Simulation summary

We ran HSE06 on r²SCAN geometries on a Zn atom (bonded to 4 O at 1.95 to 1.99 Å) (the higher in coupling of 2 such) in a-GaZnO (Ga:Zn = 1:5) (melt-quench model no. 7, without defects) (remark: such values missed their lab check; a learned potential made the glass) and found that its ⁶⁷Zn NQCC (C_Q) is 14.1 MHz.
When a Zn atom (bonded to 5 O; 2.71 Å from the defect) at interstitial H (charge -1; as H on metal; nearest metals Ga at 1.6 Å, Ga at 2.5 Å, Zn at 2.7 Å, Ga at 2.8 Å and Zn at 3.0 Å) in a-GaZnO (Ga:Zn = 1:1) is calculated with HSE06 on r²SCAN geometries (remark: such values missed their lab check; a learned potential made the glass; usually not the lowest form at this charge; includes a lasting rearrangement of the glass), the ⁶⁷Zn NQCC (C_Q) is 25.8 MHz.